Simulation summary

With WC, we obtain for trigonal Ti3PbBa2O9 in P3m1, trigonal a computed E_g of 2.6 eV.

Calculations on a (001)-oriented surface of cubic RuAl (ruthenium aluminide) in P213, cubic (7.1-Å-thick slab) with DFT-LDA yield an average DOS within approximately ±0.2 eV of the Fermi level of 0.898 states/eV per atom.

With DFT-LDA, we obtain for a (111)-oriented surface of cubic NiSi2 (nickel disilicide) in Fm-3m, cubic (15.6-Å-thick slab) (remark: doubtful: it includes the strain energy of another functional's geometry) a surface formation energy of 1.3 J/m2.

With GGA-PBE, we obtain for the (110) surface of VTaC2 in P4/mmm (8.7 Å film) an average DOS within approximately ±0.2 eV of the Fermi level of 0.579 states/eV per atom.

Calculations on the (010) surface of Pt2GeSi in Pmc21 (6.1 Å film) with GGA-PBE yield an average DOS within approximately ±0.2 eV of the Fermi level of 0.547 states/eV per atom.

Calculations on monoclinic Ti4PbSrBa2O12 in Cm, monoclinic with HSE (remark: doubtful: it includes the strain energy of another functional's geometry) yield an enthalpy of mixing ΔH_mix from the Cm end members BaSrTi2O6 and BaPbTi2O6 of 0.845 meV per atom.

With HSE, we obtain for a 2D sheet of trigonal GeSSe in P3m1, trigonal (N = 2 layers) (remark: doubtful: the step to a band edge, which was taken from another method's bands, may not hold here) a computed minimum vertical band gap of 1.186 eV.

With GGA-PBE, we obtain for a (100)-oriented surface of tetragonal ScBS3 in I-4m2, tetragonal (5.1-Å-thick slab) an average DOS within approximately ±0.2 eV of the Fermi level of 0.199 states/eV per atom.

Calculations on the (101) surface of RuNiSi4 in P4/mmm (6.4 Å film) with GGA-PBEsol yield an average DOS within approximately ±0.2 eV of the Fermi level of 0.419 states/eV per atom.

Calculations on a neutral oxygen vacancy (site 8 of 8) in monoclinic NbGa2SbO8 in Cm, monoclinic (36-site supercell) with HSE06@PBE yield a computed maximum gap around the Fermi energy of 2.501 eV and a computed energy gap between occupied and unoccupied states of 1.793 eV.

Calculations on a (111)-oriented film of Ag (elemental silver) (thickness ~10 Å, Sn replacing the outermost Ag atoms) with GGA-PBE (remark: doubtful) yield an average DOS within approximately ±0.2 eV of the Fermi level of 0.488 states/eV per atom.

With GGA-PBE, we obtain for hexagonal Mo2WNbTe8 in P-6m2, hexagonal (remark: doubtful: it includes the strain energy of another functional's geometry) an enthalpy of mixing ΔH_mix from the P-6m2 end members WMoTe4 and NbMoTe4 of 1.792 meV per atom.